We ran HSE06 at r2SCAN's lattice on silicon substituting for aluminum in cubic aluminium arsenide (charge +1, Td symmetry) and found that its Si–As separation averaged over 4 neighbours of the defect's silicon atom (64-site supercell, single-k-point sampling) is 2.394 Å. When the zinc–silicon complex (Zn_Ga–Si_Ga) in zinc-blende gallium(III) arsenide (charge 0, Cs symmetry) is calculated with RPBE at r2SCAN's lattice, the Si–As separation averaged over 4 neighbours of the defect's silicon atom (64-site supercell, single-k-point sampling) is 2.392 Å.